Simulation summary

Compound	Symmetry	Functional	Remark	Result
AgTa2F12	#2	r²SCAN+rVV10	-	monolayer EA 8.11 eV; net magnetic moment of the monolayer 1 μB per formula unit; vertical distance between the top and bottom atoms of a layer 7.76 Å; bulk interlayer spacing 8.51 Å; distance of closest approach between atoms of different layers 2.80 Å
Zr2TiSe6	#12	r²SCAN+rVV10	-	monolayer EA 5.38 eV; vertical distance between the top and bottom atoms of a layer 3.20 Å; single-layer strain on separation from the parent crystal 0.0 %; bulk interlayer spacing 6.16 Å; distance of closest approach between atoms of different layers 3.67 Å
CaSn3Br8	#166	r²SCAN+rVV10	-	monolayer EA 3.84 eV; vertical distance between the top and bottom atoms of a layer 3.37 Å; single-layer strain on separation from the parent crystal -0.6 %; bulk interlayer spacing 6.24 Å; distance of closest approach between atoms of different layers 3.85 Å
HfVCl6	P-31c	r²SCAN+U+rVV10	-	monolayer EA 3.81 eV; vertical distance between the top and bottom atoms of a layer 2.83 Å; single-layer strain on separation from the parent crystal 0.2 %; bulk interlayer spacing 5.85 Å; distance of closest approach between atoms of different layers 3.66 Å
Ca2MgBr6	#12	r²SCAN+rVV10	-	monolayer EA 2.43 eV; vertical distance between the top and bottom atoms of a layer 3.22 Å; single-layer strain on separation from the parent crystal 0.0 %; bulk interlayer spacing 6.30 Å; distance of closest approach between atoms of different layers 3.90 Å
BiAtCl2	#12	r²SCAN+rVV10	-	monolayer EA 3.92 eV; vertical distance between the top and bottom atoms of a layer 3.78 Å; bulk interlayer spacing 6.39 Å; distance of closest approach between atoms of different layers 3.73 Å
Ca3Sb2Te2S4	#166	r²SCAN+rVV10	-	monolayer EA 3.53 eV; vertical distance between the top and bottom atoms of a layer 16.74 Å; single-layer strain on separation from the parent crystal 0.0 %; bulk interlayer spacing 20.00 Å; distance of closest approach between atoms of different layers 4.03 Å
Ca3MgI8	R-3m	r²SCAN+rVV10	-	monolayer EA 3.01 eV; vertical distance between the top and bottom atoms of a layer 3.61 Å; single-layer strain on separation from the parent crystal 0.0 %; bulk interlayer spacing 6.99 Å; distance of closest approach between atoms of different layers 4.23 Å
CuTe2Cl	#14	r²SCAN+rVV10	-	monolayer EA 4.19 eV; vertical distance between the top and bottom atoms of a layer 2.78 Å; bulk interlayer spacing 5.36 Å; distance of closest approach between atoms of different layers 3.37 Å
CdMoTeO6	#113	r²SCAN+rVV10	-	monolayer EA 4.71 eV; vertical distance between the top and bottom atoms of a layer 7.75 Å; single-layer strain on separation from the parent crystal 0.0 %; bulk interlayer spacing 8.99 Å; distance of closest approach between atoms of different layers 2.99 Å
BiOI	#129	r²SCAN+rVV10	-	monolayer EA 4.69 eV; vertical distance between the top and bottom atoms of a layer 6.14 Å; single-layer strain on separation from the parent crystal 0.0 %; bulk interlayer spacing 9.24 Å; distance of closest approach between atoms of different layers 4.21 Å
InSbTe3	#62	r²SCAN+rVV10	-	monolayer EA 4.22 eV; vertical distance between the top and bottom atoms of a layer 5.74 Å; bulk interlayer spacing 7.29 Å; distance of closest approach between atoms of different layers 3.78 Å
Bi3SbTe6	R-3m	r²SCAN+rVV10	-	monolayer EA 4.31 eV; vertical distance between the top and bottom atoms of a layer 7.57 Å; single-layer strain on separation from the parent crystal -0.5 %; bulk interlayer spacing 10.44 Å; distance of closest approach between atoms of different layers 3.88 Å
RbReH2Cl8	#2	r²SCAN+rVV10	-	monolayer EA 6.53 eV; net magnetic moment of the monolayer 2 μB per formula unit; vertical distance between the top and bottom atoms of a layer 3.56 Å; bulk interlayer spacing 5.78 Å; distance of closest approach between atoms of different layers 3.14 Å
Cu2ReCl6	R-3	r²SCAN+rVV10	-	monolayer EA 4.87 eV; vertical distance between the top and bottom atoms of a layer 2.79 Å; bulk interlayer spacing 5.73 Å; distance of closest approach between atoms of different layers 3.56 Å
P	#166	r²SCAN+rVV10	-	monolayer EA 4.26 eV; vertical distance between the top and bottom atoms of a layer 1.23 Å; single-layer strain on separation from the parent crystal -5.8 %; bulk interlayer spacing 3.04 Å; distance of closest approach between atoms of different layers 2.76 Å
Cd(H2PO4)2·2H2O	#14	r²SCAN+rVV10	-	monolayer EA 1.78 eV; vertical distance between the top and bottom atoms of a layer 5.24 Å; bulk interlayer spacing 4.31 Å; distance of closest approach between atoms of different layers 1.63 Å
GeSbS	#52	r²SCAN+rVV10	-	monolayer EA 3.61 eV; vertical distance between the top and bottom atoms of a layer 3.55 Å; bulk interlayer spacing 6.29 Å; distance of closest approach between atoms of different layers 3.71 Å
Bi2Ge2Se5	#164	r²SCAN+rVV10	-	monolayer EA 4.77 eV; vertical distance between the top and bottom atoms of a layer 13.49 Å; single-layer strain on separation from the parent crystal -0.2 %; bulk interlayer spacing 16.31 Å; distance of closest approach between atoms of different layers 3.69 Å
Li2HfI6	R-3	r²SCAN+rVV10	-	monolayer EA 4.01 eV; vertical distance between the top and bottom atoms of a layer 3.33 Å; single-layer strain on separation from the parent crystal 0.2 %; bulk interlayer spacing 6.79 Å; distance of closest approach between atoms of different layers 4.17 Å
Pb2PuI6	#12	r²SCAN+rVV10	-	monolayer EA 3.38 eV; net magnetic moment of the monolayer 6 μB per formula unit; vertical distance between the top and bottom atoms of a layer 3.74 Å; single-layer strain on separation from the parent crystal 0.0 %; bulk interlayer spacing 6.99 Å; distance of closest approach between atoms of different layers 4.21 Å
Tl2CoBr2F2	#12	r²SCAN+U+rVV10	-	monolayer EA 2.90 eV; net magnetic moment of the monolayer 3 μB per formula unit; vertical distance between the top and bottom atoms of a layer 3.73 Å; bulk interlayer spacing 6.60 Å; distance of closest approach between atoms of different layers 3.60 Å
ZrSnF6	P2/c	r²SCAN+rVV10	-	monolayer EA 1.92 eV; vertical distance between the top and bottom atoms of a layer 4.50 Å; bulk interlayer spacing 5.13 Å; distance of closest approach between atoms of different layers 2.82 Å
Lu2Te5O13	#2	r²SCAN+rVV10	-	monolayer EA 2.18 eV; vertical distance between the top and bottom atoms of a layer 10.69 Å; bulk interlayer spacing 10.40 Å; distance of closest approach between atoms of different layers 2.66 Å
UB2O6	C2/c	r²SCAN+rVV10	-	monolayer EA 5.34 eV; vertical distance between the top and bottom atoms of a layer 3.52 Å; single-layer strain on separation from the parent crystal 0.9 %; bulk interlayer spacing 4.29 Å; distance of closest approach between atoms of different layers 2.61 Å
Rb(H2)(SeH)	#26	r²SCAN+rVV10	The exfoliation energy lies outside the usual range, so it may be wrong	monolayer EA 0.51 eV; vertical distance between the top and bottom atoms of a layer 8.27 Å; bulk interlayer spacing 8.87 Å; distance of closest approach between atoms of different layers 2.36 Å
GeNb2Te4	#14	r²SCAN+rVV10	-	monolayer EA 4.36 eV; vertical distance between the top and bottom atoms of a layer 3.78 Å; bulk interlayer spacing 7.18 Å; distance of closest approach between atoms of different layers 3.86 Å
AuAlS2	#72	r²SCAN+rVV10	-	monolayer EA 2.96 eV; vertical distance between the top and bottom atoms of a layer 2.55 Å; bulk interlayer spacing 4.47 Å; distance of closest approach between atoms of different layers 3.45 Å
CaSnI4	C2/m	r²SCAN+rVV10	-	monolayer EA 3.33 eV; vertical distance between the top and bottom atoms of a layer 3.63 Å; single-layer strain on separation from the parent crystal 0.0 %; bulk interlayer spacing 6.96 Å; distance of closest approach between atoms of different layers 4.20 Å
AgBiO2	#11	r²SCAN+rVV10	-	monolayer EA 2.64 eV; vertical distance between the top and bottom atoms of a layer 3.57 Å; bulk interlayer spacing 5.70 Å; distance of closest approach between atoms of different layers 3.31 Å
Ba3Te2	#166	r²SCAN+rVV10	-	monolayer EA 2.59 eV; vertical distance between the top and bottom atoms of a layer 8.14 Å; single-layer strain on separation from the parent crystal -0.8 %; bulk interlayer spacing 12.18 Å; distance of closest approach between atoms of different layers 4.89 Å
CmHAt2	#194	r²SCAN+rVV10	-	monolayer EA 3.11 eV; vertical distance between the top and bottom atoms of a layer 4.48 Å; single-layer strain on separation from the parent crystal 0.0 %; bulk interlayer spacing 7.99 Å; distance of closest approach between atoms of different layers 4.24 Å